Simulation summary

Crystal  Functional  Remark  Result
amorphous B46Si40C14 at 2.492 g/cm³  r²SCAN+rVV10  a learned potential made the glass; this method failed its lab check; its conductivities tend to be low  AF thermal conductivity at 100 K 0.427 W/m-K; AF thermal conductivity at 150 K 0.629 W/m-K; AF thermal conductivity at 200 K 0.763 W/m-K; AF thermal conductivity at 250 K 0.852 W/m-K; AF thermal conductivity at 400 K 0.985 W/m-K; AF thermal conductivity at 500 K 1.02 W/m-K
amorphous 31.3La₂O₃–21.4Al₂O₃–26HfO₂–21.4SiO₂ (mol%)  r²SCAN+rVV10  a learned potential made the glass; this method failed its lab check; its conductivities tend to be low  AF thermal conductivity at 600 K 0.837 W/m-K
amorphous In53Ga21Zn16Sn10 oxide  r²SCAN+rVV10  a learned potential made the glass; this method failed its lab check; its conductivities tend to be low  AF thermal conductivity at 100 K 0.455 W/m-K; AF thermal conductivity at 150 K 0.596 W/m-K; AF thermal conductivity at 200 K 0.693 W/m-K; AF thermal conductivity at 250 K 0.759 W/m-K; AF thermal conductivity at 400 K 0.858 W/m-K; AF thermal conductivity at 500 K 0.888 W/m-K
amorphous 67.4HfO₂–13.4La₂O₃–16.3SiO₂–2.9Al₂O₃ (mol%)  r²SCAN+rVV10  a learned potential made the glass; this method failed its lab check; its conductivities tend to be low  AF thermal conductivity at 100 K 0.374 W/m-K; AF thermal conductivity at 150 K 0.503 W/m-K; AF thermal conductivity at 200 K 0.599 W/m-K; AF thermal conductivity at 250 K 0.667 W/m-K; AF thermal conductivity at 400 K 0.777 W/m-K; AF thermal conductivity at 500 K 0.811 W/m-K